Simulation summary

According to HSE06 on r2SCAN geometries, the shifted antiphase boundary on (110) in CdS (F-43m) (after sliding sideways from the ideal structure, repeated every 30 Å) (remark: not checked against measurements; a shift away from the gap comes only from the repetition) has a calculated BGN of 0.065 eV, a ΔEv relative to the perfect crystal of 0.113 eV and an E_CBM − E_CBM(perfect crystal) of 0.048 eV. According to HSE06 on r2SCAN geometries, the I1 stacking fault on (0001) in BeO (P63mc) (normal strain of +3% across the plane (positive = tensile), σ⊥ held at the resulting value and its work included, one per 47 Å in a periodic cell) (remark: not checked against measurements) has a calculated BGN of 0.024 eV, a ΔEv relative to the perfect crystal of 0.016 eV, an E_CBM − E_CBM(perfect crystal) of -0.008 eV and a calculated bandgap of the fault-free crystal of 9.169 eV. At the r²SCAN level, the I1 stacking fault on (0001) in ZnO (P63mc) (2% in-plane biaxial compression, periodic images 51 Å apart) (remark: not checked against measurements) shows a calculated BGN of 0.012 eV, a ΔEv relative to the perfect crystal of 0.005 eV and an E_CBM − E_CBM(perfect crystal) of -0.007 eV. According to TASK on r2SCAN geometries, the antiphase boundary on (110) in InSb (F-43m) (offset in-plane from the ideal structure, biaxially tensile-strained by 2% parallel to the plane, fault separation d = 30 Å) (remark: not checked against measurements; a shift away from the gap comes only from the repetition) has a calculated BGN of 0.081 eV, a ΔEv relative to the perfect crystal of 0.203 eV and an E_CBM − E_CBM(perfect crystal) of 0.122 eV. According to r²SCAN, the coherent twin boundary on (111) in C (Fd-3m) (repeated every 35 Å) (remark: not checked against measurements; a shift away from the gap comes only from the repetition) has a calculated BGN of -0.031 eV, a ΔEv relative to the perfect crystal of 0.019 eV and an E_CBM − E_CBM(perfect crystal) of 0.050 eV. According to r²SCAN, the coherent twin boundary on (111) in BP (F-43m) (rotational twin, periodic images 34 Å apart) (remark: not checked against measurements; a shift away from the gap comes only from the repetition) has a calculated BGN of -0.032 eV, a ΔEv relative to the perfect crystal of 0.024 eV and an E_CBM − E_CBM(perfect crystal) of 0.057 eV. At the r²SCAN level, the antiphase boundary on (110) in AlAs (F-43m) (after sliding sideways from the ideal structure, under 3% compressive strain along the plane's normal, counting the work against that constant stress, repeated every 30 Å) (remark: not checked against measurements) shows a calculated BGN of 0.526 eV, a ΔEv relative to the perfect crystal of 0.446 eV and an E_CBM − E_CBM(perfect crystal) of -0.080 eV. According to HSE06 on r2SCAN geometries, the prismatic stacking fault on (11-20) in GaP (P63mc) (displacement vector 1/2[1-101], one fault every 31 Å) (remark: not checked against measurements) has a calculated BGN of 0.065 eV, a ΔEv relative to the perfect crystal of 0.046 eV, an E_CBM − E_CBM(perfect crystal) of -0.019 eV and a calculated bandgap of the fault-free crystal of 2.176 eV. At the r²SCAN level, the inclusion of four hexagonally stacked layers on (111) in GaN (F-43m) (interface pair recurring every 49 Å) (remark: not checked against measurements; a shift away from the gap comes only from the repetition) shows a calculated BGN of 0.062 eV, a ΔEv relative to the perfect crystal of 0.073 eV and an E_CBM − E_CBM(perfect crystal) of 0.011 eV. According to HSE06 on r2SCAN geometries, the antiphase boundary on (110) in ZnS (F-43m) (faults at 31 Å intervals, with lateral offset from the ideal structure, compressive in-plane strain of 2% along both axes) (remark: not checked against measurements) has a calculated BGN of 1.920 eV, a ΔEv relative to the perfect crystal of 1.300 eV, an E_CBM − E_CBM(perfect crystal) of -0.620 eV and a calculated bandgap of the fault-free crystal of 3.386 eV. According to HSE06 on r2SCAN geometries, the inversion domain boundary of the type IDB* on (10-10) in InN (P63mc) (under 2% tensile biaxial strain in the plane, repeated every 30 Å) (remark: not checked against measurements; a shift away from the gap comes only from the repetition) has a calculated BGN of -0.020 eV, a ΔEv relative to the perfect crystal of 0.001 eV and an E_CBM − E_CBM(perfect crystal) of 0.021 eV. At the HSE06 on r2SCAN geometries level, the extrinsic stacking fault on (0001) in InP (P63mc) (repeat distance 51 Å) (remark: a shift away from the gap comes only from the repetition) shows a calculated BGN of 0.020 eV, a ΔEv relative to the perfect crystal of -0.005 eV and an E_CBM − E_CBM(perfect crystal) of -0.025 eV. At the HSE06 on r2SCAN geometries level, the antiphase boundary on (110) in BN (F-43m) (after sliding sideways from the ideal structure, under 3% tensile strain along the plane's normal, counting the work against that constant stress, repeated every 30 Å) (remark: not checked against measurements) shows a calculated BGN of 1.083 eV, a ΔEv relative to the perfect crystal of 1.051 eV, an E_CBM − E_CBM(perfect crystal) of -0.032 eV and a calculated bandgap of the fault-free crystal of 5.443 eV. According to TASK on r2SCAN geometries, the extrinsic stacking fault on (111) in CdSe (F-43m) (repeat distance 57 Å) (remark: not checked against measurements; a shift away from the gap comes only from the repetition) has a calculated BGN of -0.002 eV, a ΔEv relative to the perfect crystal of 0.006 eV and an E_CBM − E_CBM(perfect crystal) of 0.009 eV. According to r²SCAN, the extrinsic stacking fault on (111) in BeSe (F-43m) (repeated every 48 Å) (remark: not checked against measurements; a shift away from the gap comes only from the repetition) has a calculated BGN of -0.027 eV, a ΔEv relative to the perfect crystal of 0.015 eV and an E_CBM − E_CBM(perfect crystal) of 0.042 eV. At the HSE06 on r2SCAN geometries level, the intrinsic stacking fault on (111) in AlSb (F-43m) (under 3% compressive strain along the plane's normal, counting the work against that constant stress, repeated every 48 Å) (remark: not checked against measurements; a shift away from the gap comes only from the repetition) shows a calculated BGN of 0.057 eV, a ΔEv relative to the perfect crystal of -0.006 eV and an E_CBM − E_CBM(perfect crystal) of -0.063 eV. At the HSE06 on r2SCAN geometries level, the antiphase boundary on (110) in ZnSe (F-43m) (after sliding sideways from the ideal structure, under 3% compressive strain along the plane's normal, counting the work against that constant stress, repeated every 30 Å) (remark: not checked against measurements) shows a calculated BGN of 1.097 eV, a ΔEv relative to the perfect crystal of 0.782 eV, an E_CBM − E_CBM(perfect crystal) of -0.315 eV and a calculated bandgap of the fault-free crystal of 2.417 eV. According to TASK on r2SCAN geometries, the stacking fault (5,2) on (0001) in SiC (P63mc) (4H, Zhdanov sequence towards the Si face, periodic images of the fault 48 Å apart) (remark: not checked against measurements) has a calculated BGN of 0.623 eV, a ΔEv relative to the perfect crystal of 0.032 eV and an E_CBM − E_CBM(perfect crystal) of -0.592 eV. At the HSE06 on r2SCAN geometries level, the intrinsic stacking fault on (111) in GaSb (F-43m) (3% compressive strain normal to the plane, including the work done against the constant normal stress, periodic repeat of 48 Å) (remark: not checked against measurements; a shift away from the gap comes only from the repetition) shows a calculated BGN of 0.104 eV, a ΔEv relative to the perfect crystal of -0.008 eV and an E_CBM − E_CBM(perfect crystal) of -0.112 eV. According to HSE06 on r2SCAN geometries, the inversion domain boundary of the type IDB* on (11-20) in AlN (P63mc) (repeated every 30 Å) (remark: not checked against measurements) has a calculated BGN of 0.099 eV, a ΔEv relative to the perfect crystal of 0.091 eV, an E_CBM − E_CBM(perfect crystal) of -0.007 eV and a calculated bandgap of the fault-free crystal of 5.596 eV. According to HSE06 on r2SCAN geometries, the antiphase boundary on (110) in GaAs (F-43m) (after sliding sideways from the ideal structure, under 2% tensile biaxial strain in the plane, repeated every 30 Å) (remark: not checked against measurements) has a calculated BGN of 0.252 eV, a ΔEv relative to the perfect crystal of 0.250 eV, an E_CBM − E_CBM(perfect crystal) of -0.002 eV and a calculated bandgap of the fault-free crystal of 0.939 eV. According to HSE06 on r2SCAN geometries, the coherent twin boundary on (111) in ZnTe (F-43m) (twinned by rotation, not reflection, both in-plane axes shortened by 2%, boundary recurring every 36 Å) (remark: not checked against measurements; a shift away from the gap comes only from the repetition) has a calculated BGN of 0.002 eV, a ΔEv relative to the perfect crystal of 0.006 eV and an E_CBM − E_CBM(perfect crystal) of 0.004 eV. At the HSE06 on r2SCAN geometries level, the I2 stacking fault on (0001) in Si (P63/mmc) (repeated every 51 Å) (remark: a shift away from the gap comes only from the repetition) shows a calculated BGN of -0.019 eV, a ΔEv relative to the perfect crystal of -0.019 eV and an E_CBM − E_CBM(perfect crystal) of 0.001 eV. At the TASK on r2SCAN geometries level, the I2 stacking fault on (0001) in Ge (P63/mmc) (repeat distance 53 Å) (remark: not checked against measurements; a shift away from the gap comes only from the repetition) shows a calculated BGN of -0.025 eV, a ΔEv relative to the perfect crystal of -0.017 eV and an E_CBM − E_CBM(perfect crystal) of 0.007 eV.